Computed values

We ran r2SCAN meta-GGA on In5CuRh6 [Cmmm] and found that its bulk modulus B0 is 175 GPa.
We ran r2SCAN meta-GGA on TiHfGe4 [Amm2] and found that its Hf 5d contribution to N(EF) in states per eV per Hf atom is 0.33, its Ti 3d contribution to N(EF) in states per eV per Ti atom is 0.65, its Ge 4s contribution to N(EF) in states per eV per Ge atom is 0.035 and its Ge 4p contribution to N(EF) in states per eV per Ge atom is 0.11.
We ran r²SCAN + spin-orbit coupling on LaCa3P3 [P2_13] and found that its valence-band spin-orbit splitting ΔSO is 0.054 eV, its magnitude of the valence-band spin splitting is 0.00 meV and its SOC-induced conduction-band spin splitting is 0.00 meV.
We ran r2SCAN meta-GGA on ZnMgScLa [P4mm] and found that its CIE L* is 83, its a* (CIELAB colour) is 1, its CIELAB b* is 3 and its C* is 3.
We ran r2SCAN meta-GGA on Zr2PS [R3m] and found that its interband imaginary permittivity ε″ at 3 eV is 5.7 and its interband imaginary permittivity ε″ at 5 eV is 9.7.
We ran r²SCAN+rVV10 on Ba2AgS2I2 [I4/mmm] and found that its Ag 4d contribution to N(EF) in states per eV per Ag atom is 0.14, its Ba 5d contribution to N(EF) in states per eV per Ba atom is 0.006, its S 3p contribution to N(EF) in states per eV per S atom is 0.24 and its I 5p contribution to N(EF) in states per eV per I atom is 0.023.
When LaNiSb2 [P4/nmm] is calculated with r2SCAN meta-GGA, the resistivity–mean free path product along the worst axis is 65.1 ×10⁻¹⁶ Ω m².
We ran HSE06 hybrid DFT on Na3Sc2InO6 [C2/m] and found that its computed minimum vertical gap between the valence and conduction bands is 5.37 eV and its computed Eg^SOC is 5.24 eV.
We ran r2SCAN meta-GGA on Na2Ag3OsO6 [C2/m] and found that its Ag 4d orbital occupancy per atom is 9.7, its Ag 4d-band center vs. VBM (occupied states) is -3.61 eV, its Os 5d orbital occupancy per atom is 4.8, its Os 5d-band center vs. VBM (occupied states) is -6.09 eV, its O 2p orbital occupancy per atom is 4.9 and its O 2p-band center vs. VBM (occupied states) is -3.64 eV.
We ran r²SCAN+U on Ni2O5S [C2/m] and found that its electron m* (∥ a) is 6.7 m₀ and its effective electron mass in the b direction is 17 m₀.
We ran r2SCAN meta-GGA on Co4ScBaP4 [P4/mmm] and found that its avg. spin mag. moment per Co (own + induced) is 0.62 μ_B.
We ran r2SCAN meta-GGA on Zn11RhSr [C2/m] and found that its elastic constant C11 is 143 GPa, its elastic constant C12 is 55.1 GPa, its elastic constant C13 is 56.4 GPa, its elastic constant C22 is 133 GPa, its elastic constant C23 is 63.4 GPa and its elastic constant C33 is 122 GPa.
When Pb2LiRbBr6 [R3] is calculated with r²SCAN+rVV10, the convex hull distance ΔE_hull is 78 meV/atom, the cohesive energy of the solid is 3.08 eV atom⁻¹, the density is 4.76 g/cm3 and the DFT+SOC formation energy is -1.271 eV atom⁻¹.
We ran r2SCAN meta-GGA on Ga8Ag2Pt [C2/m] and found that its total DOS at the Fermi energy calculated with SOC is 0.28 per eV per atom.
When Au3Pt2La4 [P-3m1] is calculated with r2SCAN meta-GGA, the shortest Au–Au distance is 2.86 angstrom, the nearest-neighbour La–Pt distance is 2.97 angstrom and the nearest-neighbour La–Au distance is 3.11 angstrom.
We ran r²SCAN+rVV10 shifted to the HSE06 gap on CsGeSb [P3m1] and found that its index of refraction at 589 nm for light polarized perpendicular to the c-axis is 4.00 and its n (E ∥ c, λ = 589 nm) is 3.12.
We ran r2SCAN meta-GGA on Zn5Cu4La2 [Fmmm] and found that its avg. Bader vol. (La) is 22.4 Å³, its avg. Bader vol. (Cu) is 16.4 Å³ and its avg. Bader vol. (Zn) is 16.6 Å³.
We ran r2SCAN meta-GGA on Ti3CBi [Cmcm] and found that its Ti 3d orbital occupancy per atom is 2.9, its barycentre of the filled part of the Ti 3d band referenced to the Fermi energy is -2.02 eV, its C 2p orbital occupancy per atom is 3.4, its barycentre of the filled part of the C 2p band referenced to the Fermi energy is -3.69 eV, its Bi 6s orbital occupancy per atom is 1.7 and its barycentre of the filled part of the Bi 6s band referenced to the Fermi energy is -12.03 eV.
When BiAgSr2O6 [P2_1/c] is calculated with r2SCAN meta-GGA, the hole effective mass along the b axis is 3.4 m₀, the hole eff. mass (10° from a) is 4.2 m₀ and the mh at 10° to the (001) plane normal is 12 m₀.
We ran r2SCAN meta-GGA on Co3Ti2Zr3 [Cmcm] and found that its Zr 4d contribution to N(EF) in states per eV per Zr atom is 0.94, its Ti 3d contribution to N(EF) in states per eV per Ti atom is 0.87 and its Co 3d contribution to N(EF) in states per eV per Co atom is 0.51.
We ran r²SCAN+rVV10 on Rb3Ag3P2 [R-3m] and found that its electron density-of-states effective mass is 0.43 m₀, its 300 K effective density of conduction-band states NC is 7e+18 per cm³, its energy separation to the next conduction band is 0.59 eV, its hole effective mass is 1.1 m₀, its mh* (DOS) is 2.3 m₀ and its effective DOS Nv (T = 300 K) is 8.6e+19 per cm³.
When copper diphosphide [P2_1/c] is calculated with r2SCAN meta-GGA, the Cu 3d orbital occupancy per atom is 9.7, the Cu 3d-band center vs. VBM (occupied states) is -2.95 eV, the P 3p orbital occupancy per atom is 3.6 and the P 3p-band center vs. VBM (occupied states) is -4.80 eV.
When PdNi4W [F-43m] is calculated with r2SCAN meta-GGA, the average volume per atom is 11.8 Å^3/atom.
We ran r²SCAN+rVV10 on CuLi2RbSe2 [I4/mmm] and found that its abs(CQ) for Li is 0.045 MHz, its highest Li NQR frequency is 0.022 MHz, its copper electric field gradient (Vzz) is -11.9 ×10²¹ V/m², its asymmetry parameter of the electric field gradient at Cu is 0.00, its abs(CQ) for Cu is 63.4 MHz and its highest Cu NQR frequency is 31.7 MHz.